Li3Sc5Se8 (R-3m) was studied in r²SCAN+rVV10, where its calculated energy band gap equals 0.00 eV.
ordered InSb0.75P0.25 (P-43m) was studied in HSE06, where its calculated energy band gap equals 0.32 eV.
Pb5Bi2S8 (C2/m) was studied in HSE06, where its calculated energy band gap equals 1.04 eV.
Within HSEsol, Sr3Mg2Al9 (Immm) is found to have a calculated energy band gap of 0.00 eV.